DFT results

r2SCAN+rVV10 gives Y-doped layered hexagonal Al0.75Sc0.25N (8.33% of cation sites, layers held flat) (clamped to the wurtzite phase's (0001) plane at 0% biaxial strain, one quasi-random Al32Sc12Y4N48 cell) (remark: not checked against measurements) an energy difference from the wurtzite film, E − E_film(wurtzite) of 274.9 meV per formula unit.

HSE06 on r2SCAN+rVV10 geometries predicts that layered hexagonal (held flat) AlN with Sc on 41.7% of the cation sites (clamped to the wurtzite phase's (0001) plane at -1% biaxial strain, one quasi-random Al28Sc20N48 cell) (remark: not checked against measurements) has an energy difference from the wurtzite film, E − E_film(wurtzite) of 234.4 meV per formula unit.

HSE06 on r2SCAN+rVV10 geometries gives layered hexagonal (held flat) Al0.75Sc0.25N with Y on 16.7% of the cation sites (clamped to the wurtzite phase's (0001) plane at -3% biaxial strain, one quasi-random Al28Sc12Y8N48 cell) (remark: not checked against measurements) an energy difference from the wurtzite film, E − E_film(wurtzite) of 420.9 meV per formula unit.

r2SCAN gives layered hexagonal (held flat) AlN with La on 8.33% of the cation sites (clamped to the wurtzite phase's (0001) plane at -2% biaxial strain, one quasi-random Al44La4N48 cell) (remark: not checked against measurements) an energy difference from the wurtzite film, E − E_film(wurtzite) of 522.9 meV per formula unit.